{"formula": "C₁₂H₁₀O₄", "sg": "P1̄", "xc": "r2SCAN+rVV10", "number of 2p electrons per carbon atom in filled states": 2.7, "occupied C 2p band center relative to the valence band maximum [eV]": -5.30, "number of 1s electrons per hydrogen atom in filled states": 0.6, "occupied H 1s band center relative to the valence band maximum [eV]": -5.53, "number of 2p electrons per oxygen atom in filled states": 4.5, "occupied O 2p band center relative to the valence band maximum [eV]": -4.45}
{"formula": "Tl₅Zr₂F₁₃", "sg": "C2/m", "xc": "r2SCAN", "avg. Bader charge (Tl) [e]": 0.89, "avg. Bader charge (Zr) [e]": 2.87, "avg. Bader charge (F) [e]": -0.79}
{"formula": "Ca₅InSn₄", "sg": "P4/mmm", "xc": "r2SCAN", "CIELAB lightness L*": 80, "a*": 2, "colour coordinate b*": 17, "chroma in the CIE L*a*b* colour space": 17}
{"formula": "Mg4Al3", "sg": "P6/mmm", "xc": "r2SCAN", "g(E_F) [per eV per atom]": 0.43}
{"formula": "Ra₂CrNbO₆", "sg": "Fm3̄m", "xc": "HSE06", "calculated minimum vertical gap between the valence and conduction bands [eV]": 3.74, "calculated band gap including spin-orbit coupling [eV]": 3.65}
{"formula": "SrLaSeS", "sg": "R3m", "xc": "r2SCAN+rVV10", "400–700 nm absorption cross section per volume of a sphere in water in the small-particle limit [μm²/μm³]": 11, "700–1350 nm absorption cross section per volume of a sphere in water in the small-particle limit [μm²/μm³]": 30}
{"formula": "RbK₂LaF₆", "sg": "R3", "xc": "r2SCAN", "average Bader volume per Rb atom [Å^3]": 27.0, "average Bader volume per K atom [Å^3]": 20.2, "average Bader volume per La atom [Å^3]": 19.9, "average Bader volume per F atom [Å^3]": 19.3}
{"formula": "CuTi2Te4", "sg": "Fd-3m", "xc": "r2SCAN+rVV10", "number of 5p electrons per tellurium atom in filled states": 4.5, "normalized first moment of the occupied Te 5p projected density of states about E_F [eV]": -3.15}